DFT results

rev-vdW-DF2 gives one aluminum atom replacing a host atom 4.0 Å beneath the (111) face of ferromagnetic nickel an Al z-coordinate relative to the top atoms of the clean slab (positive towards vacuum) of -3.99 Å, a shift of Al from its lattice site of 0.02 Å, a minimum Al–Ni interatomic distance of 2.47 Å, a partial charge on Al from Bader analysis of 1.94 e, a change in the slab's magnetic moment of -2.4 μB and a largest shift in a host atom's position of 0.05 Å.
rev-vdW-DF2//r2SCAN+rVV10 predicts that the removal of one surface atom as RuF(g) on Ru(0001) + 7.9 F/nm² (adsorbed on the bare surface) (0.76 nm^2 surface supercell) (remark: not checked against measurements; an upper bound) has a ΔE<sub>removal</sub> at the most favorable site found, with any ligands drawn from the surface of 7.22 eV.
r2SCAN with semicore states gives an O atom (bonded to 3 Ga at 1.88 to 1.92 Å) in amorphous GaZnO_x (Ga/Zn = 2/1) (undefected host, quenched structure no. 2) (remark: such values missed their lab check; a learned potential made the glass) a ¹⁷O quadrupolar coupling constant C_Q of 6.20 MHz.
optB88-vdW on rev-vdW-DF2 geometries gives an ordered monolayer of the alkene C4H8 (Si-H* + R-CH=CH2 → Si-CH2CH2R*, R = ethyl) on H-passivated Si(111) surface with one H per top-layer Si (remark: this kind of calculation missed its lab check) a molecular areal density of lowest energy per molecule (candidates 3.13, 3.91 and 5.21) of 3.91 molecules/nm².
ωB97M-V//ωB97X-D3(BJ) predicts that the gas-phase dissociation ZnMe(SiH3) → Zn(SiH3) + CH3 (remark: not checked against measurements) has a D_0 of 3.05 eV.
rev-vdW-DF2//r2SCAN+rVV10 predicts that the reaction Sc* + 3 F* + 3 Hacac(g) → Sc vacancy + Sc(acac)3(g) + 3 HF(g) at a top Sc atom (originally bonded to 6 F) on ScF3(100) at its sixfold site (1.62 nm² cell) (remark: r2SCAN+rVV10 missed its lab check on which materials etch; includes a rearrangement of the surface; the vacancy's form may be peculiar to r2SCAN+rVV10) has an overall reaction energy, normalized per atom removed of 3.37 eV.
r2SCAN+rVV10 predicts that an initially bare amorphous InGaZnO<sub>4</sub> slab with 6.0 O/nm² removed and 2 F added in place of each (1.16 nm^2 surface supercell) (remark: from a provisional projection; one patch of a glass that a learned potential made) has a mean F-Zn ICOHP (added F bonded to 1 Ga and 1 Zn) of -1.09 eV, a mean F-Zn bond order ICOBI (added F bonded to 1 Ga and 1 Zn) of 0.13, a mean F-Ga ICOHP (added F bonded to 1 Ga and 1 Zn) of -5.75 eV and a mean F-Ga bond order ICOBI (added F bonded to 1 Ga and 1 Zn) of 0.50.
DFT-PBEsol predicts that anatase TiO<sub>2</sub>:Sc,Sb (2 Sc and 2 Sb at Ti sites, 8-formula-unit cell) (lowest in energy of the arrangements tried, relaxed to σ<sub>ij</sub> = 0, P2221 space group, ideal anatase frame with a ≤ b, one domain, fixed-strain response at 0 K) (remark: the same calculation in r2SCAN+rVV10 missed its lab check) has an isotropic average of the static dielectric tensor of 19.9, a static dielectric constant along a of 20.8, a b-axis static dielectric constant of 20.8 and a static k value in the c direction of 18.2.
transition-state theory on ωB97M(2)//PBE0-D3(BJ) predicts that the gas-phase reaction SiH3(NsBu2) + HF → SiH2F(NsBu2) + H2 (remark: not checked against measurements; the barrier from the reactants' complex may be much higher) has a log10 k<sub>eff</sub> (s⁻¹) per molecule at 100 Pa co-reactant pressure and 200 °C of -10.4, a log10 k<sub>eff</sub> (s⁻¹) per molecule at 100 Pa co-reactant pressure and 300 °C of -8.1 and a log10 k<sub>eff</sub> (s⁻¹) per molecule at 100 Pa co-reactant pressure and 400 °C of -6.6.
HSE06 on r2SCAN geometries gives an O atom (bonded to 2 In and 2 Zn at 1.97 to 2.23 Å) in amorphous InZnO_x (In/Zn = 1/1) (undefected host, quenched structure no. 4) (remark: such values missed their lab check; a learned potential made the glass) a ¹⁷O quadrupolar coupling constant C_Q of -2.25 MHz.
PBE0-D3(BJ) gives the gas-phase reaction ZrCp2Me2 + HF → ZrCpMe2F + CpH an absolute wavenumber of the transition state's imaginary normal mode of 671 cm⁻¹, a F-H distance of the breaking bond at the TS of 1.138 Å, a Zr-C distance of the breaking bond at the TS of 3.674 Å, a d(C-H) of the forming bond in the transition state of 1.427 Å and a d(Zr-F) of the forming bond in the transition state of 2.167 Å.
r2SCAN+rVV10//rev-vdW-DF2 predicts that an adlayer of RhCp on Rh(211) (1.78 nm² cell) (remark: not checked against measurements; a forced packing, past saturation; the slab's lower magnetic state isn't used) has an average formation energy per adsorbate with respect to solid Rh, CH<sub>4</sub> gas and H<sub>2</sub> gas, 5.1 adsorbates/nm² of 5.87 eV.
r2SCAN molecular dynamics gives one impact of a neutral 50 eV Ar atom on fluorinated m-HfO<sub>2</sub>(-111) (18.3 F/nm²) (incident along the normal, aimed at a point 0.1 Å from the middle of the widest gap between the top atoms, on a line that passes 1.73 Å from F 1.0 Å above the top and 1.85 Å from F 0.3 Å above the top, slab at 0 K, depths below the host's highest atom, negative above it) (remark: one trajectory, not a mean) a substrate kinetic energy E<sub>k</sub> at 0.8 fs of 0.00 eV, a substrate kinetic energy E<sub>k</sub> at 5 fs of 0.00 eV, a substrate kinetic energy E<sub>k</sub> at 9.2 fs of 0.00 eV, a substrate kinetic energy E<sub>k</sub> at 13.4 fs of 0.11 eV, a substrate kinetic energy E<sub>k</sub> at 17.8 fs of 0.90 eV and a substrate kinetic energy E<sub>k</sub> at 23.1 fs of 7.38 eV.
DD-r2SCAN predicts that a Pt interstitial (Pt<sub>i</sub>) in α-quartz SiO<sub>2</sub> (ground-state structure at each charge state q) (remark: the supercell may bias an open shell's anisotropy; not checked against measurements) has a strain derivative of the defect formation energy, dE_f/dε, for biaxial tension in the (001) plane, q = +1, E<sub>F</sub> at the VBM of -85 meV/%, a strain derivative of the defect formation energy for uniaxial stress along [100] (tensile strain positive), charge state +1, E<sub>F</sub> at the VBM, minimum over defect orientations of -53 meV/% and a max. dE_f/dε over orientations (uniaxial stress ∥ [100], tensile ε > 0, q = +1, E<sub>F</sub> = E<sub>VBM</sub>) of -11 meV/%.
PBE0-D3(BJ) on r2SCAN+rVV10 geometries predicts that the reaction Si-H + H2S → Si-SH + H2 of one molecule with one Si-H bond in hydrogenated amorphous SiCN with 39 atomic percent hydrogen (simulated as Si<sub>36</sub>N<sub>22</sub>C<sub>28</sub>H<sub>54</sub>) (for a single site chosen for its low-energy transition state, bond length 1.49 Å, the Si under attack bound to 1 H, 2 N and 1 C and the departing H to 1 Si) (remark: the same calculation in r2SCAN+rVV10 missed its lab check on reaction energies; the glass is a bond-switching model) has an energy of reaction (referenced to the free gas and pristine glass, with the byproduct desorbed to the gas phase, negative when favorable) of -0.64 eV.
ωB97M-V/SMD//B3LYP-D4 with no outer waters gives [Ga(C<sub>6</sub>H<sub>6</sub>O<sub>7</sub>)(H<sub>2</sub>O)<sub>4</sub>]+ in water (octahedral, singlet, ligand bound by 1 alcohol O and 1 carboxyl O, protonated at carboxyl O ×2; ligand, in any protonation state: citrate) a Ga IAO atomic charge of 1.35 e, an intrinsic atomic orbital charge on the citrate ligand of -1.22 e, a mean q<sub>IAO</sub> per H₂O ligand of 0.22 e and a highest IAO charge on any H atom of 0.453 e.
ωB97M-V/C-PCM//B3LYP-D4 gives the aqueous cleavage of the Si-O bond of SiF2-O in the ring SiF2O(SiH2O)2 (a cluster model of strained SiO2) by acid hydrolysis with H3O⁺ (explicit solvation by 3 further H2O, 1 mol dm⁻³ etchant, by an associative mechanism) (remark: this method missed its lab check; probably too high, as the hydronium must stay beside the bond) a ΔG of the reactant complex vs. separated reactants (25 °C) of 38.1 kJ mol⁻¹, a G<sub>rel</sub> of the 1st intermediate (adduct, T = 25 °C, referenced to separated reactants) of 80.2 kJ mol⁻¹, a free energy at 25 °C of the second activated complex (2 hydrogen transfers) relative to the sum of the individual reactant free energies of 81.3 kJ mol⁻¹, a Gibbs free energy of the second intermediate (adduct) relative to the separated reactants at 25 °C of 76.9 kJ mol⁻¹ and a Gibbs energy ΔG of the post-reactive complex relative to the reactants at infinite separation (25 °C) of 39.9 kJ mol⁻¹.
RPBE//rev-vdW-DF2 gives MoCp adsorbed on Mo(110) (remark: the same calculation in rev-vdW-DF2 missed its lab check) a formation energy with Mo(s), CH<sub>4</sub>(g) and H<sub>2</sub>(g) as reference states of 6.44 eV.
r2SCAN+rVV10 predicts that NH3 adsorbed on chlorinated α-Al2O3(0001), with 5.1 terminal Cl and 5.1 bridging OH per nm² (coverage 0.73 per nm², reacted: NH4 (with H from the surface, unbound)) (remark: not checked against measurements; other products may be lower) has an E<sub>ads</sub> for reactive adsorption from the gas phase (negative if exothermic) of -1.72 eV.
DFT-PBEsol predicts that β-MgPd<sub>3</sub> (r2SCAN-optimized geometry) has a ρ₀λ product (constant mean free path approximation) of 7.73 ×10⁻¹⁶ Ω m².
harmonic transition-state theory on RPBE//rev-vdW-DF2 predicts that the loss of one H atom from adsorbed BHCl<sub>2</sub> to the Cu(111) surface, leaving BCl<sub>2</sub>* and H* (remark: the reactant is unbound in this method, so this means little) has a log10(k<sub>f</sub>/s⁻¹) at 200 °C of 8.9, a log10(k<sub>f</sub>/s⁻¹) at 300 °C of 9.8 and a log10(k<sub>f</sub>/s⁻¹) at 400 °C of 10.4.
r2SCAN+rVV10//rev-vdW-DF2 predicts that an adlayer of Me-amd on Co/Si-terminated CoSi2(110) (1.21 nm² cell, Me-amd: N,N'-dimethylacetamidinate) (remark: not checked against measurements) has a mean formation energy per adsorbate at 0.8 per nm², referenced to CH<sub>4</sub>(g), NH<sub>3</sub>(g) and H<sub>2</sub>(g) of 3.09 eV, a mean formation energy per adsorbate at 1.6 per nm², referenced to CH<sub>4</sub>(g), NH<sub>3</sub>(g) and H<sub>2</sub>(g) of 3.14 eV, a mean formation energy per adsorbate at 2.5 per nm², referenced to CH<sub>4</sub>(g), NH<sub>3</sub>(g) and H<sub>2</sub>(g) of 3.25 eV and a mean formation energy per adsorbate at 3.3 per nm², referenced to CH<sub>4</sub>(g), NH<sub>3</sub>(g) and H<sub>2</sub>(g) of 3.44 eV.
PBE0-D3(BJ)//ωB97X-D3(BJ) gives gaseous SiH2(OSiMe3) (name: dihydrido(trimethylsiloxo)silicon) (remark: not checked against measurements) a first vertical ionization energy of 7.89 eV, an adiabatic ionization energy of 6.75 eV, an electron affinity at the fixed neutral geometry of 0.47 eV, an EA_adiab of 1.20 eV and an anion VDE of 1.95 eV.
one-shot HSE06 on r2SCAN+rVV10 orbitals and geometries predicts that a freestanding (101)-oriented ZrO<sub>2</sub> thin film 8 cation layers thick, cut from the ferroelectric orthorhombic Pca2_1 phase (polarized along c, with F⁻ adsorbates on the positive surface and fluorine substituted for oxygen on the negative, each at a coverage of 2 per 37 Å²) (remark: not checked against measurements) has an energy of the parent bulk crystal relative to the bulk monoclinic (P21/c) phase of 62.4 meV per cation and an ionization potential change ΔI compared with the bare slab (bulk valence band top to vacuum level, both faces averaged) of 0.00 eV.
DFT (r2SCAN) gives an O atom (bonded to 4 In; 3.88 Å from the defect) at interstitial H (charge +1; as a hydroxyl; nearest metals In at 2.5 Å, In at 2.6 Å, In at 2.7 Å, In at 2.7 Å and In at 2.7 Å) in a-In<sub>2</sub>O<sub>3</sub> (remark: such values missed their lab check; a learned potential made the glass) a ¹⁷O quadrupolar coupling constant C_Q of 1.84 MHz and an electric field gradient asymmetry parameter of 0.60.
BEEF-vdW on rescaled rev-vdW-DF2 geometries predicts that W_Ni in NiAl(110) (Al/Ni-terminated, site depth 4.2 Å) (remark: the same calculation in rev-vdW-DF2 missed its lab check on pure metals) has a W-on-Ni substitutional formation energy E<sub>form</sub> with chemical potentials from the elemental solids (Ni ferromagnetic) of 2.39 eV.
r2SCAN+rVV10 predicts that 2,2,6,6-tetramethyl-3,5-heptanedione (enol) adsorbed on clean W(110) surface (simulation cell cross-section 1.48 nm²) has a shortest oxygen–tungsten distance, from the molecule to the surface of 2.00 Å, a shortest carbon–tungsten distance, from the molecule to the surface of 2.20 Å, a maximum C-O bond strain in the molecule on adsorption of 18 % and an adsorbate net charge from Bader analysis of -1.43 e.
B2GP-PLYP-D3(BJ)//ωB97X-D3(BJ) gives the gas-phase dissociation GeBrI3 → GeBrI2 + I (remark: not checked against measurements) a D_0 of 2.37 eV.
rev-vdW-DF2 predicts that the Si-terminated C49-TiSi<sub>2</sub>(021) slab (cell edges a < c < b) with adsorbed SiBr<sub>2</sub>Cl (remark: some starts fell apart, so it may be short-lived) has a sum of net atomic Bader charges over the adsorbate of -0.30 e, a work function change upon adsorption at one adsorbate per 1.36 nm² of 0.06 eV and a highest harmonic wavenumber of the adsorbate of 496 cm⁻¹.
r2SCAN+rVV10 predicts that initially bare Si0.5Ge0.5(100), with buckled dimers (p(2×2)), after adsorbing 1.6 HCl per nm² (1.23 nm² cell) (remark: one random arrangement of the alloy; this method missed its lab check on level shifts) has a ΔV<sub>vac</sub> relative to the unmodified surface, referenced to the bulk-like potential in the slab interior of 0.26 eV.
DFT (r2SCAN) predicts that Cl substituting for Al in an off-center position in Pd<sub>2</sub>Al<sub>3</sub> in P-3m1, no. 164 (Wyckoff position 1a of Al) has a ΔV<sub>rel</sub>, 180-site supercell of 7.8 Å3, a nearest defect atom–Pd distance of 2.55 Å, a Δr(Cl), displacement of the defect atom from the site centre of 0.66 Å and a net atomic charge of the Cl defect atom from Bader analysis of -0.61 e.
DFT (r2SCAN) predicts that a Zn atom (bonded to 4 O at 1.92 to 2.03 Å) in amorphous 1:3:2 indium-gallium-zinc oxide (undefected host, quenched structure no. 7) (remark: such values missed their lab check; a learned potential made the glass) has a zinc-67 quadrupolar coupling C_Q of 24.8 MHz and an electric field gradient asymmetry parameter of 0.24.